Relaxed structures from a DFT study of one H2 molecule in amorphous ZrSiO4

They can include metastable forms, forms that only their symmetry keeps from distorting, and reference structures, such as a clean host or a free molecule. Many lattices were held, and may come from another functional. Learned potentials proposed many of the starting structures, and made any amorphous part.

A cell of the film (72 O, 18 Si and 18 Zr atoms), relaxed in r2SCAN+rVV10:
108
Lattice="10.8453 0.2097 0.1719 0.2125 11.2093 -0.0007 0.1742 0.0019 11.5786" pbc="T T T"
O 3.464 1.132 0.205
Zr 4.086 7.785 0.265
O 3.311 9.596 0.43
O 9.503 1.071 0.493
Zr 7.211 10.31 0.731
O 1.114 0.071 0.848
Zr 10.453 5.295 0.794
O 6.06 8.735 0.935
Si 2.943 11.098 0.926
O 6.773 1.112 1.113
O 10.232 7.316 1.068
O 1.295 4.857 1.542
Si 10.463 0.363 1.586
O 9.96 10.081 1.606
O 7.859 5.52 1.839
O 4.927 2.471 2.029
Zr 6.59 7.12 1.984
O 4.543 6.892 2.124
Si 9.95 8.51 2.083
O 3.386 11.052 2.493
O 8.375 8.429 2.57
O 9.953 4.507 2.726
O 6.754 10.512 2.884
O 10.335 1.09 3.01
Si 8.369 4.568 3.043
Zr 6.447 1.341 3.069
O 7.544 3.163 3.21
Si 4.309 3.264 3.293
O 11.024 8.462 3.314
O 2.72 3.193 3.408
Zr 1.135 4.377 3.473
O 4.997 4.707 3.62
O 3.668 8.627 3.828
Si 3.255 10.158 3.827
O 6.305 7.569 4.085
Zr 4.257 6.726 4.222
O 1.684 10.178 4.324
O 2.391 5.773 4.355
Zr 8.01 9.823 4.351
O 7.87 0.704 4.456
O 5.187 2.399 4.476
Si 0.446 9.165 4.468
O 8.105 5.182 4.555
O 10.79 3.187 4.791
O 4.166 11.084 4.82
O 10.005 10.359 4.854
Zr 9.749 1.364 4.951
Zr 6.51 3.867 5.202
O 10.683 5.981 5.291
O 8.877 8.053 5.402
O 0.559 8.088 5.706
O 8.377 2.907 5.834
O 5.744 5.585 5.827
O 2.425 1.824 5.998
Zr 7.023 7.12 5.992
O 7.12 9.864 6.107
Si 3.446 0.56 6.176
Zr 9.795 4.279 6.187
O 3.6 7.149 6.214
Si 10.011 7.218 6.231
Zr 1.798 6.268 6.354
O 1.289 4.196 6.552
O 10.442 1.22 6.899
O 8.686 6.148 6.936
O 2.896 10.581 6.949
O 4.693 1.122 7.024
Si 2.122 2.943 7.154
O 6.191 3.284 7.204
O 6.006 7.74 7.47
O 7.652 0.817 7.645
Si 7.466 10.457 7.6
O 10.781 6.894 7.722
O 3.572 3.389 7.756
Si 4.913 2.486 7.864
O 9.326 3.893 8.128
Si 0.166 1.071 8.238
O 8.761 9.641 8.173
O 1.27 2.266 8.345
O 2.436 6.103 8.258
Zr 4.29 7.23 8.304
Zr 7.737 2.554 8.544
Si 2.524 10.234 8.481
O 6.142 10.262 8.471
O 2.518 8.622 8.6
O 1.101 10.938 8.79
Zr 9.108 5.78 9.087
O 5.562 2.136 9.289
O 4.986 5.725 9.343
O 3.734 10.821 9.399
O 9.82 1.671 9.471
Zr 1.254 7.156 9.595
O 8.421 7.522 9.612
Si 9.147 8.978 9.626
O 7.419 4.834 9.724
Si 5.181 10.145 9.738
O 10.728 8.795 9.846
O 4.927 8.534 9.944
O 10.742 5.877 10.317
Si 6 5.217 10.506
O 7.75 2.231 10.567
O 8.544 9.868 10.822
Si 9.33 2.189 10.986
O 2.629 7.028 11.01
O 5.923 10.929 10.958
O 5.44 3.92 11.284
Zr 5.446 1.961 11.467
O 9.884 3.616 11.456
O 6.094 6.432 11.586

A cell of the film with one added H2 (2 H, 72 O, 18 Si and 18 Zr atoms), relaxed in r2SCAN+rVV10:
110
Lattice="11.8023 -0.2052 0.0199 -0.2022 11.2894 0.054 0.0179 0.0554 11.0866" pbc="T T T"
Zr 11.607 2.728 0.118
O 4.21 4.361 0.096
O 0.092 8.455 0.131
Si 11.097 9.648 0.116
Zr 6.137 5.468 0.181
O 1.602 6.004 0.346
O 9.704 6.457 0.403
O 3.801 9.183 0.559
Zr 8.096 8.24 0.825
O 9.624 9.504 0.791
O 9.962 2.02 0.905
O 0.196 10.953 0.889
Si 8.386 1.69 1.135
O 1.44 2.065 1.149
O 7.32 6.318 1.581
Si 4.093 4.126 1.688
Si 1.326 0.567 1.755
O 7.743 3.063 1.804
O 0.304 4.272 1.886
Si 1.296 5.622 1.898
Si 9.943 6.143 1.969
O 4.598 2.653 2.055
O 2.791 -0.01 2.182
O 8.169 0.505 2.212
O 5.186 5.214 2.156
O 11.563 6.351 2.241
O 2.628 4.483 2.287
O 6.906 8.651 2.447
Zr 3.767 9.392 2.48
O 9.435 4.832 2.734
O 9.38 7.52 2.687
O 1.996 6.814 2.841
O 5.148 10.772 2.88
O 0.529 0.984 3.159
Si 8.28 3.771 3.186
Zr 4.212 1.217 3.305
Zr 1.222 3.138 3.441
Zr 6.234 6.592 3.375
O 4.538 7.778 3.475
Zr 7.223 10.438 3.465
Zr 0.355 8.094 3.574
O 11.316 9.681 3.559
O 7.04 4.511 3.912
O 2.26 9.112 3.919
O 2.756 2.15 4.14
O 8.882 2.697 4.242
Si 8.972 7.907 4.279
O 8.72 9.473 4.319
Si 11.458 11.052 4.392
O 11.468 2.942 4.614
Zr 3.078 6.804 4.712
O 7.673 7.06 4.686
O 10.343 0.569 4.813
O 5.667 1.916 4.806
O 1.802 4.792 4.776
O 4.834 5.656 4.863
O 10.359 7.442 4.988
Si 10.15 2.166 5.131
O 0.973 7.35 5.249
O 3.961 11.205 5.249
O 6.629 10.91 5.329
Zr 5.723 3.956 5.515
O 0.735 11.018 5.549
Si 5.609 0.521 5.725
Zr 2.386 10.006 5.994
O 3.395 8.163 6.267
Si 1.399 4.879 6.351
O 4.167 3.384 6.582
O 10.044 2.451 6.701
O 2.527 6.033 6.777
O 11.717 5.106 6.854
Zr 11.306 7.515 6.865
O 6.959 4.248 6.964
O 1.63 3.474 7.211
O 10.315 9.24 7.216
O 5.569 0.795 7.335
O 1.301 8.646 7.406
Si 2.508 7.51 7.673
O 3.083 10.684 7.716
Si 3.176 3.24 7.826
O 7.694 6.564 7.923
Zr 10.876 3.55 8.143
Si 4.264 0.453 8.328
Si 7.659 4.934 8.254
O 9.13 4.357 8.506
O 6.406 9.009 8.481
O 8.637 11.03 8.538
O 3.442 1.83 8.597
O 10.673 6.87 8.59
Si 9.739 9.84 8.596
O 3.341 4.458 8.841
O 3.735 7.685 8.796
Si 7.505 7.868 8.836
O 1.547 6.731 8.947
O 8.863 8.608 9.332
O 11.484 2.105 9.386
O 6.771 4.691 9.593
O 4.865 11.044 9.62
Zr 6.999 11.19 9.643
O 10.915 10.194 9.66
H 1.818 10.908 9.842
Zr 3.122 5.946 10.058
Zr 5.005 8.755 10.134
O 11.425 4.507 10.158
Zr 11.591 6.55 10.24
O 6.952 7.335 10.314
H 2.271 10.678 10.389
O 7.67 1.366 10.819
O 4.677 6.889 10.992
O 6.796 9.782 11.012

A cell of the film with one added H2 (2 H, 72 O, 18 Si and 18 Zr atoms), relaxed in r2SCAN+rVV10:
110
Lattice="11.8023 -0.2052 0.0199 -0.2022 11.2894 0.054 0.0179 0.0554 11.0866" pbc="T T T"
Zr 11.637 2.735 0.108
O 4.255 4.361 0.085
O 0.1 8.467 0.088
Si 11.122 9.669 0.083
Zr 6.147 5.505 0.178
O 1.609 6.014 0.334
O 9.702 6.475 0.394
O 3.802 9.183 0.564
Zr 8.112 8.283 0.815
O 9.66 9.532 0.786
O 0.285 10.959 0.813
O 10.024 2.01 0.946
Si 8.447 1.675 1.166
O 1.472 2.08 1.156
O 7.327 6.352 1.579
Si 1.36 0.571 1.737
Si 4.117 4.128 1.677
O 7.783 3.052 1.811
O 0.317 4.282 1.877
Si 1.308 5.628 1.886
Si 9.943 6.16 1.96
O 4.613 2.654 2.06
O 2.819 0.002 2.189
O 5.206 5.219 2.151
O 11.568 6.361 2.221
O 8.212 0.502 2.251
O 2.647 4.489 2.263
O 6.925 8.68 2.445
Zr 3.783 9.398 2.481
O 9.432 4.856 2.737
O 9.392 7.542 2.679
O 2.003 6.819 2.828
O 5.159 10.783 2.904
O 0.543 0.974 3.134
Si 8.291 3.779 3.193
Zr 4.222 1.226 3.321
Zr 1.234 3.135 3.416
Zr 6.245 6.591 3.375
O 4.551 7.775 3.472
O 11.323 9.681 3.528
Zr 7.233 10.444 3.49
Zr 0.36 8.092 3.565
O 7.038 4.502 3.917
O 2.27 9.111 3.911
O 2.767 2.167 4.15
O 8.9 2.711 4.25
Si 8.982 7.912 4.273
O 8.729 9.476 4.344
Si 11.467 11.047 4.369
O 11.487 2.941 4.598
O 1.804 4.806 4.745
Zr 3.081 6.796 4.701
O 7.688 7.057 4.677
O 10.359 0.571 4.795
O 5.656 1.915 4.849
O 4.832 5.646 4.858
O 10.37 7.441 4.975
Si 10.17 2.166 5.124
O 0.98 7.351 5.24
O 3.946 11.202 5.275
O 6.623 10.908 5.355
Zr 5.713 3.958 5.536
O 0.738 11.001 5.532
Si 5.597 0.509 5.752
Zr 2.38 9.98 5.99
Si 1.39 4.874 6.317
O 3.393 8.141 6.258
O 10.07 2.443 6.695
O 4.185 3.417 6.666
O -0.084 5.32 6.818
O 2.532 6.005 6.775
Zr 11.297 7.518 6.86
O 6.968 4.279 6.963
O 1.597 3.44 7.131
O 10.295 9.24 7.215
O 5.54 0.757 7.366
O 1.295 8.623 7.396
Si 2.506 7.488 7.664
Si 3.104 3.189 7.824
O 3.078 10.571 7.755
O 7.711 6.603 7.912
Zr 10.891 3.554 8.132
Si 7.684 4.975 8.239
Si 4.218 0.395 8.333
O 3.322 1.737 8.526
O 9.147 4.376 8.477
O 6.395 9.028 8.474
O 8.603 11.032 8.535
O 10.665 6.87 8.582
Si 9.723 9.857 8.59
O 3.746 7.642 8.779
Si 7.501 7.899 8.835
O 3.163 4.342 8.924
O 1.544 6.722 8.938
O 8.862 8.625 9.346
O 11.501 2.113 9.378
H 5.88 2.645 9.478
Zr 7.171 -0.056 9.588
O 6.805 4.745 9.586
O 10.909 10.226 9.636
O 4.815 11.024 9.65
H 5.412 2.256 9.913
Zr 3.115 5.924 10.046
Zr 4.992 8.762 10.124
O 11.419 4.511 10.157
Zr 11.588 6.553 10.23
O 6.943 7.368 10.312
O 7.759 1.334 10.847
O 4.665 6.891 10.985
O 6.793 9.809 11

A cell of the film with one added H2 (2 H, 72 O, 18 Si and 18 Zr atoms), relaxed in r2SCAN+rVV10:
110
Lattice="11.8023 -0.2052 0.0199 -0.2022 11.2894 0.054 0.0179 0.0554 11.0866" pbc="T T T"
Zr 11.604 2.724 0.114
O 4.209 4.358 0.116
O 0.105 8.45 0.1
Si 11.125 9.65 0.084
Zr 6.139 5.474 0.202
O 1.6 5.999 0.348
O 9.707 6.46 0.396
O 3.791 9.185 0.568
Zr 8.114 8.262 0.818
O 9.658 9.517 0.778
O 0.276 10.955 0.805
O 9.95 2.026 0.897
Si 8.37 1.706 1.115
O 1.458 2.076 1.123
O 7.323 6.335 1.593
Si 1.347 0.577 1.724
Si 4.094 4.132 1.709
O 7.732 3.083 1.788
O 0.302 4.273 1.887
Si 1.294 5.623 1.901
Si 9.944 6.148 1.963
O 4.597 2.664 2.101
O 2.798 0 2.194
O 8.141 0.521 2.189
O 5.187 5.224 2.173
O 11.564 6.356 2.242
O 2.626 4.486 2.301
O 6.914 8.676 2.436
Zr 3.762 9.396 2.486
O 9.435 4.836 2.723
O 9.381 7.531 2.672
O 1.999 6.815 2.842
O 5.137 10.776 2.903
O 0.519 0.992 3.115
Si 8.28 3.775 3.177
Zr 4.204 1.218 3.339
Zr 1.222 3.143 3.444
Zr 6.242 6.606 3.384
O 4.546 7.785 3.482
O 11.335 9.691 3.49
Zr 7.214 10.458 3.458
Zr 0.363 8.099 3.573
O 7.051 4.52 3.923
O 2.267 9.105 3.935
O 2.732 2.131 4.163
O 8.878 2.676 4.211
Si 8.985 7.947 4.257
O 8.738 9.512 4.285
Si 11.459 11.05 4.345
O 11.458 2.948 4.602
Zr 3.079 6.816 4.72
O 7.685 7.107 4.682
O 10.35 0.564 4.784
O 5.67 1.907 4.834
O 1.811 4.782 4.789
O 4.84 5.664 4.876
O 10.381 7.502 4.96
Si 10.144 2.156 5.112
O 0.974 7.339 5.25
O 6.63 10.901 5.34
O 3.957 11.201 5.288
Zr 5.721 3.958 5.521
O 0.728 11 5.51
H 9.64 5.012 5.671
H 8.937 5.259 5.671
Si 5.612 0.509 5.751
Zr 2.374 10.013 6.018
O 3.391 8.175 6.281
Si 1.415 4.873 6.365
O 4.172 3.366 6.584
O 10.041 2.438 6.684
O -0.07 5.299 6.847
O 2.54 6.035 6.781
Zr 11.301 7.508 6.857
O 6.938 4.244 6.987
O 1.65 3.475 7.234
O 10.294 9.224 7.205
O 5.565 0.761 7.368
O 1.289 8.636 7.411
Si 2.507 7.509 7.682
Si 3.196 3.244 7.842
O 3.022 10.7 7.766
O 7.691 6.55 7.942
Zr 10.862 3.534 8.141
Si 7.649 4.921 8.277
Si 4.242 0.446 8.356
O 9.114 4.325 8.527
O 6.398 8.998 8.483
O 8.624 11.018 8.534
O 3.458 1.842 8.63
O 10.668 6.855 8.579
Si 9.729 9.83 8.587
O 3.387 4.474 8.838
O 3.73 7.693 8.809
Si 7.498 7.862 8.845
O 1.55 6.716 8.946
O 8.861 8.599 9.336
O 11.464 2.095 9.384
O 6.765 4.687 9.617
O 10.919 10.189 9.63
O 4.837 11.026 9.644
Zr 6.982 11.202 9.625
Zr 3.128 5.945 10.068
Zr 5.001 8.76 10.148
O 11.43 4.497 10.15
Zr 11.591 6.541 10.228
O 6.951 7.34 10.329
O 7.658 1.384 10.796
O 4.675 6.89 11.005
O 6.807 9.798 11

A cell of the film with one added H2 (2 H, 72 O, 18 Si and 18 Zr atoms), relaxed in r2SCAN+rVV10:
110
Lattice="11.8023 -0.2052 0.0199 -0.2022 11.2894 0.054 0.0179 0.0554 11.0866" pbc="T T T"
Zr 11.543 2.735 0.121
O 4.164 4.35 0.092
O 0.056 8.443 0.112
Si 11.072 9.642 0.079
Zr 6.092 5.468 0.176
O 1.558 5.987 0.331
O 9.658 6.457 0.383
O 3.733 9.182 0.536
Zr 8.066 8.247 0.803
O 9.602 9.511 0.767
O 0.226 10.956 0.778
O 9.909 2.018 0.925
Si 8.33 1.688 1.125
O 1.413 2.076 1.092
O 7.277 6.32 1.568
Si 1.302 0.577 1.692
Si 4.049 4.12 1.685
O 7.686 3.064 1.79
O 0.256 4.267 1.883
Si 1.25 5.614 1.884
Si 9.896 6.141 1.949
O 4.546 2.649 2.071
O 5.146 5.207 2.148
O 2.752 -0.006 2.163
O 8.099 0.503 2.198
O 11.517 6.347 2.224
O 2.583 4.478 2.282
O 6.867 8.653 2.426
Zr 3.714 9.381 2.459
O 9.388 4.83 2.713
O 9.332 7.519 2.662
O 1.95 6.807 2.823
O 5.091 10.759 2.882
O 0.466 0.985 3.08
Si 8.236 3.767 3.171
Zr 4.158 1.202 3.308
Zr 1.18 3.135 3.435
Zr 6.195 6.589 3.363
O 11.262 9.674 3.441
O 4.497 7.77 3.454
Zr 0.315 8.092 3.55
Zr 7.167 10.432 3.453
O 7.001 4.508 3.907
O 2.225 9.093 3.9
O 2.688 2.117 4.141
O 8.845 2.687 4.217
Si 8.932 7.915 4.253
O 8.682 9.48 4.293
Si 11.405 11.032 4.297
O 11.43 2.927 4.607
Zr 3.03 6.803 4.696
O 7.636 7.067 4.668
O 10.312 0.553 4.771
O 5.623 1.9 4.804
O 1.757 4.781 4.771
O 4.786 5.651 4.849
O 10.325 7.455 4.955
Si 10.108 2.146 5.109
O 0.931 7.349 5.231
O 6.579 10.893 5.326
O 3.911 11.195 5.261
O 0.695 10.948 5.433
Zr 5.667 3.947 5.497
Si 5.564 0.508 5.727
Zr 2.342 9.992 5.991
Si 1.351 4.876 6.345
O 3.353 8.161 6.255
O 4.109 3.358 6.552
O 9.994 2.431 6.679
O 11.666 5.101 6.837
O 2.482 6.032 6.761
Zr 11.261 7.511 6.843
O 6.889 4.242 6.957
O 1.586 3.485 7.223
O 10.254 9.227 7.186
H 0.64 0.679 7.341
O 5.517 0.773 7.339
O 1.255 8.633 7.396
Si 2.466 7.501 7.663
O 3.008 10.672 7.739
Si 3.139 3.237 7.815
O 7.623 6.564 7.906
H 0.569 0.782 8.075
Zr 10.806 3.543 8.128
Si 7.594 4.936 8.24
Si 4.202 0.443 8.33
O 9.07 4.363 8.475
O 6.35 9.013 8.469
O 8.583 11.017 8.522
O 3.4 1.831 8.597
O 10.631 6.868 8.569
Si 9.684 9.826 8.569
O 3.344 4.465 8.814
O 3.696 7.675 8.783
Si 7.445 7.868 8.822
O 1.509 6.715 8.933
O 8.811 8.597 9.312
O 11.353 2.108 9.402
O 6.724 4.689 9.587
O 10.869 10.168 9.622
O 4.802 11.039 9.626
Zr 6.944 11.192 9.623
Zr 3.085 5.934 10.047
O 11.378 4.507 10.143
Zr 4.951 8.756 10.126
Zr 11.551 6.544 10.218
O 6.901 7.337 10.304
O 7.627 1.366 10.801
O 4.628 6.885 10.989
O 6.754 9.786 10.995

A cell of the film with one added H2 (2 H, 72 O, 18 Si and 18 Zr atoms), relaxed in r2SCAN+rVV10:
110
Lattice="11.8023 -0.2052 0.0199 -0.2022 11.2894 0.054 0.0179 0.0554 11.0866" pbc="T T T"
Zr 11.646 2.689 0.087
O 4.262 4.328 0.063
Zr 6.186 5.448 0.146
O 0.155 8.407 0.112
Si 11.173 9.606 0.073
O 1.644 5.958 0.314
O 9.748 6.426 0.372
O 3.832 9.156 0.537
Zr 8.151 8.23 0.788
O 9.699 9.482 0.753
O 0.315 10.917 0.792
O 10.019 1.966 0.899
Si 8.445 1.636 1.147
O 1.493 2.041 1.111
O 7.365 6.299 1.546
Si 1.384 0.54 1.708
Si 4.14 4.097 1.657
O 7.802 3.017 1.797
O 0.344 4.237 1.86
Si 1.339 5.585 1.869
Si 9.982 6.115 1.939
O 4.646 2.627 2.036
O 5.231 5.19 2.12
O 2.841 -0.033 2.161
O 8.237 0.465 2.239
O 11.603 6.314 2.212
O 2.672 4.448 2.256
O 6.957 8.627 2.418
Zr 3.798 9.366 2.457
O 9.47 4.811 2.714
O 9.425 7.498 2.653
O 2.037 6.78 2.809
O 5.186 10.741 2.865
O 0.558 0.946 3.101
Si 8.323 3.744 3.172
Zr 4.253 1.188 3.28
Zr 6.273 6.565 3.338
Zr 1.261 3.104 3.411
O 4.582 7.756 3.451
Zr 0.393 8.06 3.539
O 11.347 9.646 3.495
Zr 7.255 10.396 3.463
O 7.069 4.476 3.882
O 2.291 9.075 3.892
O 2.79 2.115 4.112
O 8.927 2.684 4.24
Si 9.013 7.87 4.248
O 8.756 9.434 4.315
Si 11.485 11.014 4.334
O 11.519 2.898 4.603
O 7.717 7.016 4.647
O 1.845 4.757 4.747
Zr 3.112 6.785 4.684
O 10.376 0.534 4.766
O 5.695 1.869 4.79
O 4.86 5.623 4.825
O 10.402 7.401 4.949
Si 10.195 2.126 5.111
O 1.012 7.315 5.216
O 3.968 11.159 5.227
O 6.642 10.859 5.326
Zr 5.743 3.926 5.479
O 0.754 10.972 5.498
Si 5.615 0.471 5.705
Zr 2.4 9.977 5.985
O 3.429 8.144 6.245
Si 1.444 4.85 6.32
O 4.201 3.335 6.558
O 10.089 2.392 6.686
O 2.571 6.005 6.746
O -0.043 5.282 6.797
Zr 11.341 7.466 6.831
O 6.976 4.264 6.92
O 1.668 3.454 7.198
O 10.336 9.183 7.183
O 5.542 0.734 7.307
O 1.327 8.599 7.379
Si 2.549 7.478 7.649
O 3.042 10.657 7.739
Si 3.216 3.211 7.809
O 7.73 6.566 7.882
H 8.008 1.801 8.061
Zr 10.921 3.527 8.111
Si 7.701 4.938 8.204
Si 4.258 0.413 8.322
H 7.399 2.122 8.363
O 9.177 4.358 8.424
O 6.454 9.006 8.458
O 8.695 10.973 8.544
O 3.465 1.807 8.598
O 10.721 6.83 8.565
Si 9.793 9.781 8.576
O 3.405 4.44 8.806
O 3.777 7.661 8.77
Si 7.543 7.858 8.812
O 1.593 6.688 8.919
O 8.914 8.561 9.326
O 11.502 2.072 9.356
O 6.837 4.676 9.555
O 10.993 10.128 9.611
O 4.881 11.01 9.606
Zr 7.036 11.184 9.607
Zr 3.173 5.919 10.032
O 11.455 4.469 10.127
Zr 5.047 8.742 10.118
Zr 11.638 6.511 10.214
O 6.987 7.316 10.284
O 7.714 1.298 10.848
O 4.72 6.865 10.969
O 6.838 9.761 10.981
